First-principles data

amorphous WO3, reaction W-O + H2S → W-SH + H-O of one molecule with one W-O bond, at one 1.7 Å bond picked for a low transition state, with the attacked W bonded to 4 O, and the leaving O to 1 W | transition-state theory on r2SCAN+rVV10 (remark: not checked against measurements; a learned potential made the glass; other bonds change too; its cells are open ones, with large voids; may be several orders of magnitude too high; the search is unsure in glasses with a metal; includes the molecule's move from another atom, where it may react more easily; the attacked bond doesn't fully break; no tunnelling or back reaction) | log10 of the rate constant in s⁻¹ (once the molecule is beside the bond, 25 °C): 4.9
CH$_3$(ads) on Ru(10$\bar{1}$5) at a preadsorbed p-cymene coverage of 0.6 nm⁻², 1.69 nm² cell, cymene: p-cymene | r2SCAN+rVV10//rev-vdW-DF2 (remark: the same calculation in rev-vdW-DF2 missed its lab check on clean surfaces; the search may have missed a lower arrangement of the layer; the clean surface's cell may differ in width) | change in adsorption energy from the clean surface (positive if weaker): 0.03 eV
amorphous In-Ga-Zn oxide (In:Ga:Zn = 4:2:3), Zn atom (bonded to 4 O; 3.64 Å from the defect) at an O vacancy with one H 3.4 Å away (charge -1; as H on metal; the missing O was bonded to 1 In, 1 Ga and 2 Zn; the metals nearest to the vacant site are In at 1.4 Å, In at 2.1 Å, In at 2.1 Å, Zn at 3.0 Å and Ga at 3.4 Å) | r²SCAN (remark: such values missed their lab check; a learned potential made the glass; metals trap two of the electrons, and in HSE06 such forms are almost never as stable as charge +1; the sign means little, as η is near 1) | quadrupole coupling C_Q of ⁶⁷Zn: 23.2 MHz | field-gradient asymmetry η: 0.95
perovskite-phase BaZrO$_3$ with 2 scandium substituted for zirconium and 1 oxygen vacancy for every 8 formula units, zero-stress geometry in P4/mmm, lowest-energy atomic arrangement found, axes chosen so that a$_{pc}$ ≤ b$_{pc}$ ≤ c$_{pc}$ | PBEsol on r2SCAN+rVV10 geometries (remark: not checked against measurements; its symmetry isn't settled) | mean Born effective charge of Ba along a: 2.67 e | mean Born effective charge of Ba along b: 2.67 e | mean Born effective charge of Ba along c: 2.83 e | mean Born effective charge of Zr along a: 5.93 e | mean Born effective charge of Zr along b: 5.93 e | mean Born effective charge of Zr along c: 6.04 e
Si(100)-(2×1), with one F on each dimer atom, Cl atom (bonded to Al; Cl-Al 2.07 Å) of intact adsorbed AlCl3, coverage 0.85 per nm² | PBEsol ΔSCF on r2SCAN+rVV10 geometries (remark: not checked against measurements; at best metastable, as a reacted form is lower) | core-level Cl 2p3/2 binding-energy shift (relative to Cl bonded to Al in gaseous AlCl3): -1.30 eV
isolated Sb adatom on Os(0001) at an A step (square microfacet) | transition-state theory on r2SCAN+rVV10 (remark: this method missed its lab check on barriers) | rate per path of hopping along the step's foot (25 °C): 1.3 s⁻¹ | rate per path of hopping along the step's foot (100 °C): 400 s⁻¹ | rate per path of hopping along the step's foot (250 °C): 280000 s⁻¹ | rate per path of hopping along the step's foot (400 °C): 1.1e+07 s⁻¹
rock-salt magnesia, nearest-neighbor $\mathrm{Li_{Mg}}$–$\mathrm{V_{Mg}}$ pair, charge -1, spin 1, about C2v symmetry, nucleus: Mg with 6 O at 2.02 to 2.20 Å, 2.2 Å from the atom with the most spin, mean of 2 alike | HSE06 | quadrupole coupling eQVzz/h of ²⁵Mg: 6.31 MHz | field-gradient asymmetry η: 0.10 | net spin on the atom (in its Voronoi cell): 0.011 electrons | net s spin on the atom (in its PAW sphere): -0.002 electrons | net p spin on the atom (in its PAW sphere): 0.002 electrons | net d spin on the atom (in its PAW sphere): 0.003 electrons
amorphous In-Ga oxide (In:Ga = 2:1), O atom (bonded to 2 In and 1 Ga; 3.05 Å from the defect) at an O vacancy (charge 0; the missing O was bonded to 2 In and 1 Ga; nearest metals In at 1.7 Å, Ga at 1.9 Å, In at 2.4 Å, In at 3.4 Å and In at 3.4 Å) | LAK on r2SCAN geometries (remark: such values missed their lab check; a learned potential made the glass; it may ionize in a larger cell) | quadrupole coupling C_Q of ¹⁷O: 3.50 MHz